{"compound": "hexagonal lanthanum lutetium oxide", "space_group": "P6_3/mmc, No. 194", "method": "PBEsol", "elastic-constant Debye temperature TD [K]": 373.4}
{"compound": "hexagonal In3Rh2Sc3", "space_group": "P-62m, No. 189", "method": "r2SCAN", "a [Å]": 7.451, "length of lattice vector c [Å]": 3.277}
{"compound": "Cs2NaYCl6", "space_group": "Fm-3m", "system": "S substituting for Cl, 1 in 24", "method": "vdW-DF2", "total magnetic moment per cell [Bohr magnetons]": 1, "maximum site-projected spin moment [Bohr magnetons]": 0.877}
{"compound": "VP2O7", "space_group": "P1", "method": "v2-sregTM", "maximum site-projected spin moment [Bohr magnetons]": 0.980}
{"compound": "CsTlSe2", "space_group": "I4/mcm", "method": "HSE06", "E_f [eV per atom]": -0.8}
{"compound": "YZr4N4", "space_group": "I4/m", "system": "P substituting for N, 1 in 16", "method": "SOGGA11", "remark": "doubtful: it includes the strain energy of another functional's geometry", "ΔE_sub [eV]": 2.1}
{"compound": "Bi3Sb3O3AsS5", "space_group": "Cmm2", "system": "middle pair", "method": "PBEsol+D3(BJ)", "remark": "doubtful: it includes the strain energy of another functional's geometry", "E(pair) − E(isolated defects) [eV]": 0.860}
{"compound": "trigonal Al3Ge2La3Rh", "space_group": "P31m, No. 157", "method": "AM05", "average DOS within approximately ±0.4 eV of the Fermi level [states/eV per atom]": 0.457}
{"compound": "(110) tetragonal AuPt5 surface", "space_group": "P4/mmm, No. 123", "system": "d_slab = 9.9 Å", "method": "LDA (VWN)", "remark": "doubtful: it includes the strain energy of another functional's geometry", "surface energy [J m-2]": 2.3}
{"compound": "(101) tetragonal PtTa surface", "space_group": "P4/mmm, No. 123", "system": "d_slab = 13.8 Å", "method": "MACE-MPA-0 (machine-learned potential)", "surface energy [J m-2]": 2.0}
{"compound": "Ca2Sn2AsP", "system": "(110) film, about 12 Å thick, with Ba for the outermost Ca", "method": "BEEF-vdW", "vacuum work function [eV]": 3.1}
{"compound": "trigonal CeO6Ti2", "space_group": "P-31m, No. 162", "method": "HSE06", "a [Å]": 5.069, "length of lattice vector c [Å]": 4.832, "density ρ [g/cm³]": 5.126, "mean NN distance [Å]": 1.982, "minimum nearest-neighbour distance [Å]": 1.946}